First-principles data

[PET-OMAD-S (machine-learned potential)] HfTiCSi (space group Pm), biaxially strained by +1% in the (100) plane: strain energy = 2.864 meV per atom, average in-plane normal stress (+ tensile, − compressive) = 3.247 GPa
[PET-OMat-S (machine-learned potential)] ordered Ga₀.₂Al₀.₈N (space group I4̄), uniaxial strain ∥ [110]: +3%, transverse dimensions constant: strain energy = 10.29 meV per atom, uniaxial tensile stress (negative in compression) = 9.859 GPa
[PET-OMat-S (machine-learned potential)] CsRbK₂Pt₂Te₄ (space group C2), biaxially strained by +0.5% in the (010) plane: strain energy = 0.341 meV per atom, average in-plane normal stress (+ tensile, − compressive) = 0.303 GPa
[r2SCAN] Pb5SnS5Se (space group Pm), +2% uniaxial strain along [100]: strain energy = 1.236 meV per atom, uniaxial tensile stress (negative in compression) = 0.730 GPa
[PBEsol] Pb2Sn2HgS5 (space group Cm), +1.5% biaxial strain in the (001) plane: strain energy = 2.082 meV per atom, average in-plane normal stress (+ tensile, − compressive) = 0.929 GPa
[r2SCAN+rVV10] ordered GeTe₀.₅Se₀.₅ (space group P4/mmm), uniaxial strain ε = +0.5% along [110]: strain energy = 0.292 meV per atom, uniaxial tensile stress (negative in compression) = 0.902 GPa
[PET-OMat-S (machine-learned potential)] Co2Pt2Ni3 (space group C2/m), +2.4% uniaxial strain along [010], other dimensions held: strain energy = 5.413 meV per atom, uniaxial tensile stress (negative in compression) = 5.822 GPa
[PBEsol] triclinic CaGe₂O₅, under biaxial strain of -2.25% in the (001) plane, other dimensions fixed: strain energy = 12.38 meV per atom, average in-plane normal stress (+ tensile, − compressive) = -7.986 GPa